Ag3AuIn2Ga2Te8 (P-4), temperature: 900, bands: hse06, carriers: holes, doping: 19 by perturbation theory (r²SCAN) → high-frequency dielectric constant used as input to AMSET 11.1
C3 Sc2 W1 (Immm) by r2SCAN → mass per unit volume 7.51 g/cm3, decomposition energy (negative if stable) 7 meV/atom, cohesive energy per atom 7.03 eV atom⁻¹, density of states at the Fermi level 0.14 per eV per atom
FeSn2SbO8 (P2) by r²SCAN+U → magnetic moment per atom 0.00 Bohr magnetons per atom
Al1 Ni1 Si1 (F-43m) by r2SCAN → mass per unit volume 4.60 g/cm3, decomposition energy (negative if stable) -9 meV/atom, cohesive energy per atom 4.83 eV atom⁻¹, density of states at the Fermi level 0.33 per eV per atom
Cs2Ge2O3Se2 (P-43m) by HSE06 → magnetic moment per atom 0.00 Bohr magnetons per atom
Au2 Cu1 Ta1 Te4 (P-42m) by r2SCAN → mass per unit volume 8.12 g/cm3, cohesive energy per atom 3.76 eV atom⁻¹
Co3 Sn2 V2 (R3m) by r2SCAN → bulk modulus 165 GPa
Al1 Bi1 Se2 (R-3m) by r2SCAN → volume 25.1 A^3/atom